First-principles data

TiZr2Ge in R-3m, No. 166 by revPBE (remark: not the ground state; doubtful: it includes the strain energy of another functional's geometry) → formation enthalpy -0.2 eV per atom
In2AlPAs2 in I-4m2 by PET-OMat-S+D3(BJ) (machine-learned potential) → formation enthalpy -0.2 eV per atom